Q: What does r2SCAN with the gap of HSE06, with independent particles give for Li2Ti7Nb6O30 (space group P3)?
A: The film's extinction coefficient k at 532 nm is 0.00 and the film's refractive index n at 532 nm is 2.37.

Q: What does r2SCAN with the gap of HSE06, with independent particles give for Ta2Sb4O11 (space group P-1)?
A: The film's extinction coefficient k at 532 nm is 0.00 and the film's refractive index n at 532 nm is 2.33.

Task: estimate the r2SCAN with the gap of HSE06, with independent particles result for SrCaTi2O6 (space group Cmcm).
Answer: film's extinction coefficient k at 532 nm 0.00 and film's refractive index n at 532 nm 2.34

Q: What does r2SCAN with the gap of HSE06, with independent particles give for Ge(TeO3)2 (space group P21/c)?
A: The film's extinction coefficient k at 532 nm is 0.00 and the film's refractive index n at 532 nm is 1.94.

Task: estimate the r2SCAN with the gap of HSE06, with independent particles result for Na2Ti3O7 (space group P21/m).
Answer: film's extinction coefficient k at 532 nm 0.00 and film's refractive index n at 532 nm 2.09

Task: estimate the r2SCAN with the gap of HSE06, with independent particles result for spinel CdSc2Se4.
Answer: film's extinction coefficient k at 532 nm 0.07 and film's refractive index n at 532 nm 3.06

Q: What does r2SCAN with the gap of HSE06, with independent particles give for Ag4HgGe2S7 (space group Cc)?
A: The film's extinction coefficient k at 532 nm is 0.28 and the film's refractive index n at 532 nm is 2.88.

Q: What does r2SCAN with the gap of HSE06, with independent particles give for Ba2CdAs2 (space group Cmc21)?
A: The film's extinction coefficient k at 532 nm is 0.72 and the film's refractive index n at 532 nm is 3.83.

Task: estimate the r2SCAN with the gap of HSE06, with independent particles result for ZnGa2O4 spinel.
Answer: film's extinction coefficient k at 532 nm 0.00 and film's refractive index n at 532 nm 1.91

Q: What does r2SCAN with the gap of HSE06, with independent particles give for PbZrO4 (space group I41/a)?
A: The film's extinction coefficient k at 532 nm is 0.00 and the film's refractive index n at 532 nm is 2.48.

Q: What does r2SCAN with the gap of HSE06, with independent particles give for SrTeO3 (space group P21/c)?
A: The film's extinction coefficient k at 532 nm is 0.00 and the film's refractive index n at 532 nm is 1.91.

Task: estimate the r2SCAN with the gap of HSE06, with independent particles result for PbTi3O7 (space group P21/m).
Answer: film's extinction coefficient k at 532 nm 0.00 and film's refractive index n at 532 nm 2.43

Q: What does r2SCAN with the gap of HSE06, with independent particles give for Bi2O3 (space group Pccn)?
A: The film's extinction coefficient k at 532 nm is 0.00 and the film's refractive index n at 532 nm is 2.28.

Q: What does r2SCAN with the gap of HSE06, with independent particles give for LiCaMgSiN3 (space group C2/m)?
A: The film's extinction coefficient k at 532 nm is 0.00 and the film's refractive index n at 532 nm is 2.11.

Task: estimate the r2SCAN with the gap of HSE06, with independent particles result for In2TiO5 (space group Pnma).
Answer: film's extinction coefficient k at 532 nm 0.00 and film's refractive index n at 532 nm 2.21

Q: What does r2SCAN with the gap of HSE06, with independent particles give for Ga2Te3 (space group Cc)?
A: The film's extinction coefficient k at 532 nm is 0.90 and the film's refractive index n at 532 nm is 3.86.